Calculated properties

1. V_As–O complex near the interface of Al2O3 with As-terminated In0.5Ga0.5As(001), 1.1 Å into the In0.5Ga0.5As from interface 1, the upper As-terminated (001) face of In0.5Ga0.5As against Al2O3: TASK (remark: one site in one model; includes a wider rearrangement of the stack; the same calculation in HSE06 missed its lab check) energy of the +1/-1 transition level relative to the valence-band edge of In0.5Ga0.5As 0.54 eV
2. H-decorated As vacancy near the interface of In0.5Ga0.5As grown pseudomorphically on InP(001), 0.8 Å into the In0.5Ga0.5As from interface 1: HISS (remark: one site in one model; a metastable level in HSE06; the same calculation in HSE06 missed its lab check) energy of the +1/0 transition level relative to the valence-band edge of In0.5Ga0.5As 0.04 eV